Computed values

We ran HSE on the (10-10) surface of GaBiTe2 (R-3m) (7.6 Å film) and found that its E$_{vac}$ − E$_{VBM}$ is 4.84 eV.